Calculated properties

potassium nickel hydride KNiH3 (space group P6_3/mmc) by r2SCAN -> maximum local moment m_max 0.79 Bohr magnetons, μ0M 0.00 T, lowest energy among non-FM spin configurations, referenced to FM -101 meV per magnetic atom
LiSiB (space group F-43m) by the RPA on formation and cohesion (on r2SCAN's orbitals) -> RPA-calculated E_form -0.18 eV atom⁻¹, RPA cohesive energy 4.01 eV atom⁻¹
LiMgPO4 (space group Pnma) by HSE06 -> calculated bandgap 7.6 eV
lithium manganese tungsten oxide Li2MnWO6 (space group R3) by r2SCAN+U -> average volume per atom 9 Å3/atom
V-Rh compound V13Rh3 (space group Pm-3m) by r2SCAN -> ΔEf -0.3 eV atom⁻¹
Lu2BeSi (space group P21/m) by r2SCAN -> modulus of rigidity (G) 61.9 GPa, elastic modulus 149 GPa
yttrium magnesium nitride Y3MgN (space group Imma), (110)-oriented surface by r2SCAN -> vacuum work function 3.9 eV
LiSi2O5H (space group C2/m) by diffusion Monte Carlo on cohesion (with LDA's fixed nodes, against r2SCAN) -> diffusion Monte Carlo correction to the cohesive energy 0.01 eV atom⁻¹
RhSbTe (space group P2_13) by r2SCAN+D4 -> modulus of rigidity (G) 75 GPa, elastic modulus 185 GPa
praseodymium iron boride PrFe2B2 (space group I4/mmm) by r2SCAN+rVV10 (remark: 4f moments left out) -> total magnetic moment per atom 0.5 Bohr magnetons per atom
scandium cobalt germanide Sc2CoGe2 (space group C2/m) by r2SCAN -> average volume per atom 17 Å3/atom
sodium molybdenum fluoride Na2MoF6 (space group P-31m) by derived from the RPA on the spins' coupling (on r2SCAN+U's orbitals) (remark: too small to rank the orders) -> EFM − E_AFM for the lowest antiparallel configuration (RPA) 0.0 meV per magnetic atom